compound & symmetry & case & method & remark & result & observed \\
\hline
Sc$_{2}$Se$_{3}$ (010) surface & P2$_{1}$/m & 5.7 Å slab & mBEEF & - & calculated min. direct gap 1.512 eV & bulk Sc2Se3 (Fddd): band gap 2.13 eV \\
Ta3Bi2S6 & P63/mcm & neutral S-on-Bi antisite, 44-atom cell & DFT (PBEsol) & - & average DOS within approximately ±0.4 eV of the Fermi level 0.330 states/eV per atom & - \\
ZrSnPtS$_{6}$ & Cm & - & r2SCAN+rVV10 & - & lattice constant a 18.28 Å; unit cell dimension b 3.628 Å; c 5.827 Å; ρ$_{calc}$ 5.134 g/cm^3; average distance from each atom to its closest neighbor 2.461 Å; lattice angle β of the conventional cell 90.72 degrees & - \\
ReAl$_{12}$ (001) surface & Im$\bar{3}$ & 3.7 Å slab & DFT-LDA & doubtful: it includes the strain energy of another functional's geometry & surface formation energy 1.5 J m-2 & - \\
Cu4Hf2Se5S & Pm & - & PET-MAD-S 1.6 (machine-learned potential) & - & average volume per atom 21 Å3/atom & - \\
Y$_{2}$Rh$_{3}$Si & P6$_{3}$/mmc & Rh$_{\mathrm{Y}}^{×}$ center, 36 atoms per supercell & r2SCAN meta-GGA & - & average DOS within approximately ±0.4 eV of the Fermi level 0.551 states/eV per atom & - \\
SnGeSi$_{4}$N$_{8}$ & I$\bar{4}$ & - & B3LYP & - & calculated largest E$_{g}$ near the Fermi energy 4.579 eV; calculated energy gap between occupied and unoccupied states 4.579 eV & - \\
LaAg$_{6}$Al$_{2}$ & P4/mmm & V$_{\mathrm{La}}^{×}$ center, pure-element reservoirs, 36-atom supercell & MACE-MPA-0 (machine-learned potential) & - & ΔE$_{f}$ 3.8 eV & - \\
W$_{3}$Mo$_{2}$ (010) surface & Fmmm & 4.5 Å slab & DFT (PBEsol) & - & average DOS within approximately ±0.2 eV of the Fermi level 0.990 states/eV per atom & - \\
RhNiSi$_{2}$ & P4mm & Cu$_{\mathrm{Ni}}$ center, 1 out of 8 & r2SCAN meta-GGA & - & lattice constant a 3.189 Å; c 4.899 Å; average nearest-neighbor distance at the 10-coordinate dopant site 2.588 Å; relative variation of the volume per atom 0.513 % & - \\
Ga$_{5}$AlP$_{5}$As & P1 & O$_{\mathrm{P}}$ center (site 4 of 5), 1 out of 10 & optB88-vdW & doubtful & total magnetic moment per cell 0.357 μB; maximum spin magnetic moment on a single atom 0.086 μB & - \\
Cd$_{3}$HgS$_{3}$Se & Cm & In$_{\mathrm{Hg}}$ center, 1 out of 4 & DFT (PBEsol) & - & energy of substitution -0.2 eV & - \\
Al$_{5}$P$_{2}$Sb$_{3}$ & Imm2 & Sb$_{\mathrm{Al}}^{×}$ center (next to 1 P and 3 Sb), 30 atoms per supercell & HSE06 hybrid DFT & - & calculated largest E$_{g}$ near the Fermi energy 0.385 eV; calculated energy gap between occupied and unoccupied states 0.385 eV & - \\
LaSO & Cmce & - & DFT (PBEsol) & - & formation enthalpy -2.7 eV/atom & - \\
KN$_{2}$O$_{2}$SF$_{5}$ & P2$_{1}$/m & H$_{\mathrm{O}}$ center (2-fold site), 1 out of 8 & LC-ωPBE & - & calculated largest E$_{g}$ near the Fermi energy 8.113 eV; calculated energy gap between occupied and unoccupied states 8.113 eV; total magnetic moment per cell 1 μB; maximum spin magnetic moment on a single atom 0.494 μB & - \\
Sc$_{3}$Se & - & (001) thin film, roughly 8 Å in thickness, outermost Sc sites occupied by In & PBEsol+SOC & - & average DOS within approximately ±0.2 eV of the Fermi level 0.783 states/eV per atom & - \\
SrSiAs$_{2}$ (110) surface & I$\bar{4}$2d & 7.5 Å slab & N12-SX & - & VBM depth below vacuum 4.3 eV & - \\
MnPd$_{3}$ & P6$_{3}$/mmc & He$_{\mathrm{i}}^{×}$ center, 24 atoms per supercell & r2SCAN meta-GGA & - & maximum host-atom displacement 0.344 Å & - \\
D03 Fe$_{3}$Ge & - & Ag$_{\mathrm{Fe}}$ center (next to 8 Fe), 1 out of 24 & r2SCAN meta-GGA & doubtful: it includes the strain energy of another functional's geometry & energy of substitution 2.0 eV & - \\
AuIn$_{8}$Bi$_{2}$ & - & (100) thin film, roughly 8 angstroms thick, using the ordered phase's crystallographic axes & r2SCAN meta-GGA & - & calculated band gap 0.0 eV & - \\
Ag3GeS4 & I-42m & neutral He interstitial, 32-atom cell & r2SCAN+SOC & - & average DOS within approximately ±0.4 eV of the Fermi level 0.514 states/eV per atom & - \\
Mn$_{3}$IrSi (001) surface & P2$_{1}$3 & 12.5 Å slab & GAM & doubtful & work function Φ 4.2 eV & - \\
RuPdGa$_{2}$ (110) surface & P4/mmm & 6.5 Å slab & r2SCAN meta-GGA & - & surface formation energy 1.4 J m-2 & - \\
Zr$_{3}$O & R$\bar{3}$c & Pb$_{\mathrm{Zr}}$ center, 1 out of 24 & HSE06 hybrid DFT & - & average DOS within approximately ±0.4 eV of the Fermi level 0.388 states/eV per atom & - \\